{"compound": "gaseous LaCl2(SMe)", "method": "PBE0-D3(BJ)", "dipole moment [D]": 1.90, "HOMO energy [eV]": -7.19, "calculated HOMO-LUMO gap [eV]": 4.85, "zero-point energy [kJ/mol]": 105.4, "standard entropy at 298 K [J/(mol K)]": 413, "harmonic wavenumber of the strongest infrared band [cm-1]": 318}
{"compound": "pristine Pt(111)", "system": "O atom (in ClMoO2; bonded to Mo) of the adsorbed product of the step MoO2Cl2 → MoO2Cl* + Cl*, coverage 0.94 × 10¹⁴ cm⁻²", "method": "RPBE ΔSCF on r²SCAN+rVV10 geometries", "remark": "not checked against measurements; the program warned about the relaxation's electronic state; the product may have lower forms", "core-level O 1s binding-energy shift (relative to O bonded to Mo in gaseous MoO2Cl2, after adding the adsorbate-free surface's work function) [eV]": -2.99}
{"compound": "fluorinated (10-10)-oriented wurtzite ZnO, fluorine areal density 11.9×10¹⁴ cm⁻²", "system": "ligand transfer F* + Sn(acac)2 → acac* + SnF(acac), which hands acac to a top Zn atom (originally bonded to 4 F and 1 O), 1.34 nm² surface cell", "method": "rev-vdW-DF2//r²SCAN+rVV10", "remark": "r2SCAN+rVV10 missed its lab check on barriers; a higher saddle may lie on the way; a lower path may exist; the barrier may be largely the molecule's release from another site; the saddle may be that of another motion; the surface is metastable, as it has a lower form; this method's largest rise lies between other states", "activation barrier (from the adsorbed state) [eV]": 0.49, "transition-state energy (relative to the separated reactants) [eV]": -0.87, "reverse barrier (from the adsorbed products) [eV]": 0.91}
{"compound": "amorphous multicomponent oxide with In, Ga and Zn cations in a mole ratio of 1:1:2", "system": "O atom (bonded to 1 In and 3 Zn; 3.88 Å from the defect) at interstitial H (charge +1; as a hydroxyl; nearest metals Zn at 2.6 Å, In at 2.6 Å, In at 2.8 Å, Zn at 2.8 Å and Ga at 3.0 Å)", "method": "HSE06 on r²SCAN geometries", "remark": "such values missed their lab check; a learned potential made the glass", "quadrupole coupling C_Q of ¹⁷O [MHz]": -1.69}
{"compound": "amorphous Al2O3 with 7.2 OH per nm²", "system": "reaction MoCl5 → MoCl4* + Cl* at a full inhibitor layer of hexanethiol (bound by HexSH + OH* → C6H13S* + H2O; 4.5 per nm²), 1.11 nm² cell, gas at 10 Pa", "method": "transition-state theory on r²SCAN+rVV10", "remark": "not checked against measurements; a higher saddle may lie on the way; a surface atom is drawn up, over an unknown barrier; an unconfirmed saddle; one patch of a glass that a learned potential made; the product can fall back, so it assumes a further step that takes 1 s; the slab has a lower form; with estimated vibrations", "log10 of the net rate per site in s⁻¹, ignoring competing reactions (250 °C)": -22.2, "log10 of the net rate per site in s⁻¹, ignoring competing reactions (400 °C)": -20.3, "log10 of the net rate per site in s⁻¹, ignoring competing reactions (550 °C)": -19.1}
{"compound": "tetragonal ScCu2", "space_group": "I4/mmm, tetragonal", "system": "at the r2SCAN equilibrium geometry", "method": "r²SCAN + Boltzmann transport with a constant mean free path", "remark": "this method missed its lab check", "apparent carrier density from the size of the mean Hall coefficient at 295 K [×10²² cm⁻³]": 21.0, "Hall mobility at 295 K per nm of mean free path [cm²/(V s)]": 0.213}
{"compound": "coherently strained Ta on Rh(111)", "method": "GGA-PBEsol", "remark": "the same calculation in r2SCAN+rVV10 missed its lab check on wetting", "energy per atom to add monolayer 1 from the unstrained bulk metal (negative if it wets) [eV]": 0.21, "energy per atom to add monolayer 2 from the unstrained bulk metal [eV]": 0.30, "energy per atom to add monolayer 3 from the unstrained bulk metal [eV]": 0.52, "change in surface energy from the first monolayer, against the bulk metal [J/m²]": 0.53, "binding energy per atom of the first monolayer against free atoms (positive if bound) [eV]": 8.73, "energy per atom to bury the first monolayer under the substrate's top layer [eV]": -0.94}
{"compound": "rutile-structured TiO2 with 2 aluminum substituted for titanium and 1 missing oxygen atom per 16 formula units", "system": "film orientation: (110), biaxial strain: +1%, space group: Cm, configuration: lowest in energy found, axes: ideal rutile cell with a ≤ b", "method": "r²SCAN+rVV10", "remark": "this method missed its lab check; the rutile cell can't hold a distortion that may lower it; for one orientation of the dopants; the cell is polar, so this may be a frozen ferroelectric's response; r2SCAN+rVV10 missed a lab check of how strain shifts anatase's soft mode; undoped rutile TiO2 comes out much too soft", "soft-mode frequency along a [cm-1]": 79, "soft-mode frequency along b [cm-1]": 79, "soft-mode frequency along c [cm-1]": 66, "soft-mode share of the ionic permittivity along a": 0.24, "soft-mode share of the ionic permittivity along b": 0.24, "soft-mode share of the ionic permittivity along c": 0.57}
{"compound": "reaction Ru(PhEt)(chd)* + O* → Ru(PhEt)* + cyclo[CH(O)CH2CH2CHCHCH]* on Ru(0001)", "system": "PhEt: ethylbenzene, chd: 1,3-cyclohexadiene", "method": "harmonic transition-state theory on r²SCAN+rVV10//rev-vdW-DF2", "remark": "the same calculation in rev-vdW-DF2 missed its lab check on barriers; the path may rise further; only an estimate, as no saddle converged", "log10 of the forward rate constant in s⁻¹ (200 °C, per site at unit coverages)": 0.7, "log10 of the forward rate constant in s⁻¹ (300 °C, per site at unit coverages)": 2.8, "log10 of the forward rate constant in s⁻¹ (400 °C, per site at unit coverages)": 4.3, "log10 of the backward rate constant in s⁻¹ (300 °C, per site at unit coverages)": -9.2}
{"compound": "gas-phase dissociative electron attachment e⁻ + SnMe2(NH2) → SnMe(NH2)⁻ + CH3", "method": "r²SCAN-D4//ωB97X-D3(BJ)", "remark": "not checked against measurements", "thermochemical threshold energy at 0 K [eV]": 0.72}
{"compound": "pristine Ir(111)", "system": "C atom (in C10H8Ru; bonded to 2 C and Ru, and to Ir of the surface; one of 2 alike) of reacted RuCp2 (split into C10H8Ru (on Ir) and 2 × H (on Ir)), coverage 0.98 × 10¹⁴ cm⁻²", "method": "r²SCAN+rVV10", "remark": "other products may be lower", "bond length C-C [Å]": 1.45, "bond length C-Ru [Å]": 2.27, "bond length C-Ir (to the surface) [Å]": 1.98, "height above the adsorbate-free surface's top heavy atom [Å]": 2.0}
{"compound": "Si", "system": "Fe_Si center, ground-state structure at each charge state q", "method": "HSE06 hybrid DFT", "remark": "the spin is unsure", "change in formation energy at a hydrostatic volume change of -1.5% (charge 0) [meV]": 20, "change in formation energy at a hydrostatic volume change of +1.5% (charge 0) [meV]": -23, "change in formation energy at -2% biaxial strain in the (001) plane in the most favourable orientation (charge 0) [meV]": -112, "change in formation energy at +2% biaxial strain in the (001) plane in the most favourable orientation (charge 0) [meV]": -200, "change in formation energy at -1% strain under uniaxial stress along [110] in the most favourable orientation (charge 0) [meV]": -69, "change in formation energy at +1% strain under uniaxial stress along [110] in the most favourable orientation (charge 0) [meV]": -36}